Computed values

With DFT (r2SCAN), we obtain for orthorhombic TaW₂Sn (space group Ama2) a volume of 17 Å³ per atom.
With r²SCAN+SOC, we obtain for Li replacing Ag (Li_Ag) in orthorhombic AgCu₇ (space group Fmmm) (on 1 of 4 sublattice sites) (remark: doubtful: it includes the strain energy of another functional's geometry) a substitution energy of -0.5 eV.